DFT results

According to r2SCAN+rVV10, Hf₂PdSi₂ (C2/m, #12) has an electronic DOS in a window of about ±0.2 eV centered on the Fermi energy of 0.373 states/eV per atom.